Simulation summary

With HSE06 on r²SCAN geometries, we obtain for an O atom (bonded to 1 In, 1 Ga and 2 Zn; 3.13 Å from the defect) at an O vacancy (charge 0; the missing O was bonded to 2 In, 1 Ga and 1 Zn; nearest metals Zn at 1.7 Å, Ga at 2.0 Å, In at 2.4 Å, In at 2.6 Å and Ga at 3.2 Å) in non-crystalline In–Ga–Zn oxide with [In]:[Ga]:[Zn] = 4:1:1 (remark: such values missed their lab check; a learned potential made the glass) a ¹⁷O NMR quadrupolar coupling parameter C_Q of 2.59 MHz.